Computed values

Experimentally, HGaO2 (orthorhombic, Pnma) has a density of 5.23 g/cm³ (298 K). PBE gives orthorhombic HGaO2 in Pnnm a mass density of 5.307 g/cm^3, a ⟨d_NN⟩ of 1.415 Å, a unit cell dimension a of 4.312 Å, a b lattice parameter of 4.960 Å, a unit cell dimension c of 3.006 Å and a d_min(Ga–any atom) of 2.015 Å. PBE+D3(BJ) gives Co5BiO12 in C2/m a mass density of 5.963 g/cm^3, a ⟨d_NN⟩ of 1.905 Å, a unit cell dimension a of 5.054 Å, a b lattice parameter of 8.754 Å, a unit cell dimension c of 8.917 Å and an interaxial angle β in the conventional cell of 100.9 degrees. Measurements on Na3P (P63/mmc) find a density of 1.75 g/cm³ (X-ray density) and a = 4.99, c = 8.815 Å (Na3As type). PBEsol gives hexagonal sodium phosphide a mass density of 1.800 g/cm^3, a ⟨d_NN⟩ of 2.868 Å, a unit cell dimension a of 4.926 Å, a unit cell dimension c of 8.774 Å and an average P-site bond length (11 nearest neighbors) of 3.054 Å. PBE gives rhombohedral Li3Ga3NbO8 in R-3m a mass density of 4.745 g/cm^3, a ⟨d_NN⟩ of 2.079 Å, a unit cell dimension a of 6.062 Å, a unit cell dimension c of 14.88 Å and an average Ga-site bond length (6 nearest neighbors) of 2.066 Å. PBE predicts that CoNi2WO6 in R3 has a mass density of 7.240 g/cm^3, a ⟨d_NN⟩ of 1.956 Å, a unit cell dimension a of 5.057 Å and a unit cell dimension c of 14.17 Å. PBE predicts that orthorhombic NaLaHf2O6 in Amm2 has a mass density of 7.330 g/cm^3, a ⟨d_NN⟩ of 2.141 Å, a unit cell dimension a of 8.278 Å, a b lattice parameter of 5.768 Å, a unit cell dimension c of 5.835 Å and an average O-site bond length (2 nearest neighbors) of 2.072 Å. r2SCAN+D3(BJ) predicts that monoclinic NbW3Se8 in Pm has a mass density of 8.383 g/cm^3, a ⟨d_NN⟩ of 2.551 Å, a unit cell dimension a of 5.999 Å, a b lattice parameter of 3.322 Å, a unit cell dimension c of 12.73 Å and an interaxial angle β in the conventional cell of 94.92 degrees. PBEsol gives orthorhombic TiHfS4 in Cmmm a mass density of 4.787 g/cm^3, a ⟨d_NN⟩ of 2.421 Å, a unit cell dimension a of 8.345 Å, a b lattice parameter of 8.417 Å, a unit cell dimension c of 3.502 Å and an average Ti-site bond length (6 nearest neighbors) of 2.409 Å. rev-vdW-DF2 gives rhombohedral GeScSbS4 in R3m a mass density of 3.925 g/cm^3, a ⟨d_NN⟩ of 2.570 Å, a unit cell dimension a of 3.752 Å, a unit cell dimension c of 38.27 Å and an average Sc-site bond length (6 nearest neighbors) of 2.599 Å. PBE predicts that orthorhombic ScCoPd in Imma has a mass density of 7.443 g/cm^3, a ⟨d_NN⟩ of 2.624 Å, a unit cell dimension a of 4.845 Å, a b lattice parameter of 5.293 Å, a unit cell dimension c of 7.319 Å and an average Co-site bond length (6 nearest neighbors) of 2.516 Å. PBEsol predicts that tetragonal PbSi4C5 in I-4 has a mass density of 5.464 g/cm^3, a ⟨d_NN⟩ of 1.922 Å, a unit cell dimension a of 7.132 Å, a unit cell dimension c of 4.536 Å and an average Pb-site bond length (4 nearest neighbors) of 2.223 Å. rev-vdW-DF2 gives tetragonal PbGeO2 in P4/nmm a mass density of 7.473 g/cm^3, a ⟨d_NN⟩ of 2.215 Å, a unit cell dimension a of 3.820 Å, a unit cell dimension c of 9.496 Å and an average Pb-site bond length (4 nearest neighbors) of 2.294 Å. In experiments on ZnCl2 (phase not stated), the density is 2.9 g/cm³ (298 K). rev-vdW-DF2 gives ZnCl2 in P-3m1 a mass density of 3.563 g/cm^3, a ⟨d_NN⟩ of 2.473 Å, a unit cell dimension a of 3.562 Å, a unit cell dimension c of 5.779 Å and an average Zn-site bond length (6 nearest neighbors) of 2.473 Å. PBEsol predicts that rhombohedral Hf5CB4 in R-3m has a mass density of 11.72 g/cm^3, a ⟨d_NN⟩ of 2.359 Å, a unit cell dimension a of 3.345 Å, a unit cell dimension c of 41.57 Å and an average B-site bond length (6 nearest neighbors) of 2.392 Å. In experiments on Cu (Fm-3m), the density is 8.93 g/cm³ (wire) and a = 3.615 Å (fcc). LDA gives fcc copper a mass density of 9.701 g/cm^3, a ⟨d_NN⟩ of 2.487 Å, a unit cell dimension a of 3.517 Å and an average Cu-site bond length (12 nearest neighbors) of 2.487 Å. PBEsol predicts that PtAu in P4/mmm has a mass density of 20.29 g/cm^3 and a ⟨d_NN⟩ of 2.810 Å.